Q: What does r2SCAN+rVV10 give for the band of the Si-N stretch of NH2 bonded to Si (4 modes per cell) at the reacting site before the step N-H* + MoO2Cl2 → N-MoO2Cl* + HCl on Si(100)-(2×1), with one NH2 and one H on each dimer, and every NH2 on the same side of the row (1.2 nm² cell)?
A: The harmonic wavenumber (intensity-weighted mean) is 818 cm-1 and the harmonic wavenumber with D in place of H is 777 cm-1.